First-principles data

With r2SCAN+rVV10, we obtain for MnNaF4 in No. 12 a ρ of 3.37 g/cm³ and an E_coh per atom of 4.32 eV per atom.
In experiments on Pt5Al3 (Pbam), the density is 15.342 g/cm³ (X-ray). With DFT-PBE, we obtain for Pt5Al3 in Pbam a ρ of 14.74 g/cm³, a decomposition energy (negative if stable) of -6 meV/atom, an E_coh per atom of 5.65 eV per atom and a density of states at the Fermi energy of 0.32 per eV per atom.
Calculations on PtBaN in No. 63 with r2SCAN+rVV10 yield a ρ of 8.52 g/cm³, a decomposition energy (negative if stable) of 169 meV/atom, an E_coh per atom of 5.02 eV per atom and a density of states at the Fermi energy of 0.40 per eV per atom.
With DFT-r2SCAN, we obtain for Mg4Li2GeAs2 in No. 164 a ρ of 3.02 g/cm³, a decomposition energy (negative if stable) of 10 meV/atom and an E_coh per atom of 2.88 eV per atom.